Calculated properties

At the r2SCAN meta-GGA level, UAu2Bi2 (space group P63/mmc) shows an E_form of -0.21 eV per atom.
At the r2SCAN meta-GGA level, triclinic CuCdSi3As5 (space group P1, triclinic) shows an E_form of -0.13 eV per atom.
According to DFT (PBE), tetragonal Li3YNiSi2 (space group P4/nmm, tetragonal) has an E_form of -0.47 eV per atom.
According to r2SCAN+rVV10, Co3FeSe8 (space group R-3) has an E_form of -0.34 eV per atom.
According to r2SCAN meta-GGA, Hf3Mo2Ga4 (space group P63/mcm) has an E_form of -0.44 eV per atom.
At the r2SCAN+rVV10 level, triclinic Cs2BeCrCl6 (space group P-1, triclinic) shows an E_form of -1.96 eV per atom.
At the r2SCAN+rVV10 level, cubic Cs2CdTcCl6 (space group Fm-3m, cubic) shows an E_form of -1.60 eV per atom.
At the r2SCAN meta-GGA level, rhombohedral Rh4Pt2Al7 (space group R-3m, rhombohedral) shows an E_form of -1.14 eV per atom.